First-principles data

cubic Laves phase TiCo2 was studied in DFT (PBE), where its electronic density of states at the Fermi level N(E_F) equals 1.521 states/eV per atom.